a shorted capacitor of wurtzite Zn0.67Mg0.33O (0001) between C-ended TaC(111) electrodes, 8 cation planes thick, ordered alloy with zigzag chains of the rarer cation, rock-salt TaC strained to fit the film, abrupt single-domain model | LDA on r²SCAN+rVV10 geometries (remark: the same calculation in r2SCAN+rVV10 missed its lab check; a band edge is near the Fermi level in r2SCAN+rVV10, so carriers may spill into the film; includes any change in the interface's bonding) | Δφ_Bn on switching P from pointing toward the electrode to pointing away from it: -1.68 eV